Calculated properties

[r2SCAN meta-GGA] Al3O3(PO4) (P21/c): mass density = 3.45 g/cm³, E_hull (compound itself excluded from the hull) = 158 meV/atom, cohesive energy E_c = 6.00 eV atom⁻¹
[r2SCAN meta-GGA] Zn2Al2S5 (P2_1): mass density = 3.06 g/cm³, E_hull (compound itself excluded from the hull) = 15 meV/atom, cohesive energy E_c = 3.90 eV atom⁻¹
[r2SCAN+rVV10] K3CaY3Sc6Ni6Bi8Se3 (P3m1): mass density = 6.25 g/cm³, E_hull (compound itself excluded from the hull) = 62 meV/atom, cohesive energy E_c = 4.35 eV atom⁻¹, N(E_F) = 0.14 per eV per atom
[r2SCAN+U+rVV10] Cs2Y2Ti3O10 (P2_1/c): mass density = 5.24 g/cm³, E_hull (compound itself excluded from the hull) = 11 meV/atom